Computed values

Crystal	Method	Remark	Result
Ga diffusion in bulk fcc Ir	r2SCAN meta-GGA	this method missed its lab check	E$_a$ (diffusion, incl. any defect formation) 3.95 eV
Zr migration in bulk fcc Cu	RPBE	the same calculation in r2SCAN missed its lab check	E$_a$ (diffusion, incl. any defect formation) 1.38 eV
F transport along the (10$\bar{1}$2)/[1$\bar{2}$10] symmetric tilt grain boundary in hexagonal close-packed Ru	r2SCAN meta-GGA	this method missed its lab check	activation enthalpy of diffusion in the [1$\bar{2}$10] direction, including any defect formation enthalpy 1.01 eV; activation enthalpy of diffusion in the [10$\bar{1}$$\bar{1}$] direction, including any defect formation enthalpy 3.05 eV; activation energy in the easiest direction minus the bulk value -0.92 eV; activation enthalpy of s·δ·D$_{gb}$ relative to volume diffusion, lowest-energy direction -2.06 eV
Pd diffusion in bulk Rh	RPBE	the same calculation in r2SCAN missed its lab check	E$_a$ (diffusion, incl. any defect formation) 3.31 eV